Calculated properties

- Y3Te2S2 [P-1, #2], neutral vacant Y site (Va_Y) (next to 3 S and 3 Te), 35-atom cell, μi = μi(pure element): PET-OMat-S (machine-learned potential) defect formation enthalpy ΔHf 2.74 eV